According to DFT (r2SCAN), Fe2HfO4 (I41/a, #88) has a V/N of 10.5 A^3/atom.
At the DFT (r2SCAN) level, Ti4VO5 (C2/m, #12) shows a shear modulus G of 115 GPa and an elastic modulus of 288 GPa.
According to DFT (r2SCAN), K5Se3 (I4/m, #87) has a V/N of 31.5 A^3/atom.
At the DFT (r2SCAN) level, La4Ti3O12 (R-3) shows a bulk modulus B0 of 165 GPa.